Simulation summary

Crystal	Space group	Method	Remark	Result
(10-11) Mn2Co3Al surface	P-3m1, trigonal	DFT-r2SCAN	-	E_surf 2.19 J/m^2
(103) TbMn2Ge2 surface	I4/mmm, tetragonal	DFT-r2SCAN	-	work function φ 3.93 eV
NaYOsH6	F-43m, cubic	DFT-r2SCAN	-	net magnetic moment μ 0.00 μB/atom
La3Sn	Pm-3m	r2SCAN+rVV10	-	mass per unit volume 7.04 g/cm^3; formation energy with respect to competing phases -10 meV per atom; cohesive energy per atom 4.59 eV atom⁻¹; electronic density of states at the Fermi level N(E_F) 1.26 per eV per atom
MgZnS2	Pna21	the study of doping limits (r2SCAN, against HSE06's band edges)	-	p-type doping limit above the VBM 0.12 eV; n-type doping limit below the CBM 0.28 eV
orthorhombic perovskite CaHfO3	-	DFT-r2SCAN	no self-trapped carrier was found	energy gain on self-trapping of an excess electron 0.00 eV
Ti13In3	P-6m2, hexagonal	DFT-r2SCAN	-	bulk elastic modulus 105 GPa
Ho2NiIn	P4/mmm	DFT-r2SCAN	4f moments left out	net magnetic moment μ 0.00 μB/atom